DFT results

Crystal & System & Method & Remark & Initial-state O 1s binding-energy shift (relative to its element's mean in the defect-free film) [eV] & Initial-state O 1s binding-energy shift (relative to the same atom without the defect) [eV] \\
\hline
low-density a-InGaZnO$_4$ (ρ = 4.75 g/cm³) & O atom (bonded to 1 Ga and 2 Zn; 3.79 Å from the defect) at interstitial H (charge -1; as a hydroxyl; nearest metals Zn at 2.5 Å, In at 2.6 Å, Zn at 2.6 Å, In at 3.0 Å and Zn at 3.0 Å) & r2SCAN & not checked against measurements; a learned potential made the glass; it may ionize in a larger cell; metals trap two of the electrons, and in HSE06 such forms are almost never as stable as charge +1; without the cell's charged background, about 0.2 eV higher per unit of positive charge; with the core hole its sign may differ & -0.70 & -0.04 \\